rev-vdW-DF2 run on HCOOH* dissociation to CHOH* and O* on the Ru(10-15) surface with 1.8 preadsorbed EtCp ligands per nm², lateral cell area: 1.69 nm² (remark: this method missed its lab check on clean surfaces' barriers; the clean surface was searched harder than the layer; the clean surface's cell may differ in width) finished: transition-state energy relative to that on the clean surface, both referenced to the gas phase = 0.08 eV
rev-vdW-DF2 run on H2* → 2 H* on NH-precovered Mo(110) (12.5 NH/nm²), lateral cell area: 1.12 nm² (remark: this method missed its lab check on clean surfaces' barriers; it binds differently on the clean surface) finished: transition-state energy relative to that on the clean surface, both referenced to the gas phase = 0.27 eV
r²SCAN+rVV10//rev-vdW-DF2 run on RhCl3(a) → RhCl2(a) + Cl(a) on the Rh(111) surface with a preadsorbed silicon density of 9.9 atoms/nm², lateral cell area: 1.01 nm² (remark: the same calculation in rev-vdW-DF2 missed its lab check on clean surfaces' barriers; the slab's lower magnetic state isn't used; the clean surface's value is doubtful) finished: transition-state energy relative to that on the clean surface, both referenced to the gas phase = -1.89 eV
optB88-vdW//rev-vdW-DF2 run on CF3CHO(a) → CF3CO(a) + H(a) on the Ir(111) surface with a preadsorbed nitrogen density of 3.9 atoms/nm², lateral cell area: 1.03 nm² (remark: the same calculation in rev-vdW-DF2 missed its lab check on clean surfaces' barriers; the clean surface's value is doubtful) finished: transition-state energy relative to that on the clean surface, both referenced to the gas phase = 0.35 eV